compound	method	remark	segregation energy from the Ru lattice interior, most stable bulk site as reference (negative = stable segregation) [eV]
In diffusion along the [1-100] symmetric tilt boundary with a (11-22) boundary plane in hcp Ru	r2SCAN	this method missed its lab check	-0.59